crystal & space group & functional & result \\
\hline
Ni₆PdPt₃ & P2₁/m & r²SCAN & average QTAIM atomic volume of Ni 10.3 Å3; average QTAIM atomic volume of Pd 14.7 Å3; average QTAIM atomic volume of Pt 16.8 Å3 \\
NiIrSbO6 & P42nm & r²SCAN+U & average QTAIM atomic volume of Ni 8.4 Å3; average QTAIM atomic volume of Ir 11.3 Å3; average QTAIM atomic volume of Sb 9.3 Å3; average QTAIM atomic volume of O 11.4 Å3 \\
TlPbMnCl₆ & P1 & r²SCAN+U+rVV10 & effective mass of electrons at an angle of 5° to the crystallographic b axis 1.2 m0; effective electron mass at 20° to the a direction 9.9 m0; electron effective mass at 19° from the normal to the ab plane 19 m0 \\
Ca₂Mg₃Ga & Cm & r²SCAN & electric field gradient V_zz at Ga -3.28 ×10²¹ V/m²; Ga quadrupolar asymmetry parameter η_Q 0.77; magnitude of the Ga quadrupole coupling constant 13.6 MHz; maximum gallium nuclear quadrupole resonance (NQR) frequency 7.42 MHz \\
Ag₃In & Pmm2 & r²SCAN & L* 91; colour parameter a* -1; b* 6; CIELAB chroma C* 6 \\
Hf2ZrFeIr2Al3 & Cm & r²SCAN & magnetic moment 0.00 μB per atom \\
RbAg₂AuSe₂ & Pnnm & r²SCAN+rVV10 & average QTAIM atomic volume of Rb 27.1 Å3; average QTAIM atomic volume of Ag 22.7 Å3; average QTAIM atomic volume of Au 27.8 Å3; average QTAIM atomic volume of Se 30.1 Å3 \\
CsInBiH & P3m1 & r²SCAN & r2SCAN band gap before spin-orbit correction 0.30 eV \\
Y₅Rh₁₅B₄ & P4/mmm & r²SCAN & ΔH_f -0.78 eV atom⁻¹ \\
LiSr6Ru2O12 & C2/m & r²SCAN & average QTAIM atomic volume of Li 2.7 Å3; average QTAIM atomic volume of Sr 16.3 Å3; average QTAIM atomic volume of Ru 9.3 Å3; average QTAIM atomic volume of O 13.9 Å3 \\
ScNi₂Zn & Fm3̄m & r²SCAN & L* 75; colour parameter a* 4; b* -1; CIELAB chroma C* 4 \\
Sc₃Ni₈Al & R3m & r²SCAN & L* 80; colour parameter a* 3; b* 3; CIELAB chroma C* 4 \\